r²SCAN gives CaY2O4 (space group Fd-3m, #227) a band gap's slope at 300 K (by thermal expansion) of -0.11 meV/K, a band gap's zero point shift (by thermal expansion) of -3 meV and a band gap's shift at 300 K (by thermal expansion) of -5 meV.

r2SCAN+SOC gives holes in La4Ge3 (space group I-43d, #220) (remark: The undoped crystal's own electrons and holes change the coefficient by 10 μV/K or more up to 10¹⁹ per cm³ at 300 K, up to 10²⁰ at 600 K and up to 10²⁰ at 900 K, and the second set's often at heavier doping and lower temperature too. Those values, of which some even have their sign reversed, hang on the overlap, and on giving electrons and holes the same relaxation time. r2SCAN can close a real gap. HSE06 gives these bands no gap) a Seebeck coefficient at 900 K (doping 1e+18 per cm³) of 41 μV/K, a Seebeck coefficient at 900 K (doping 1e+19 per cm³) of 45 μV/K, a Seebeck coefficient at 900 K (doping 1e+20 per cm³) of 75 μV/K and a Seebeck coefficient at 900 K (doping 1e+21 per cm³) of 80 μV/K.

r²SCAN gives C15 NbCr2 (space group Fd-3m) a resistivity at 300 K of 57.0 μΩ cm.

HSE06+SOC gives holes in Sr4CaS5 (space group I4/mmm, #139) a highest power factor over relaxation time (with a coefficient of at least 100 microvolt per K, 300 K) of 7.4 ×10¹⁰ W/(m K² s).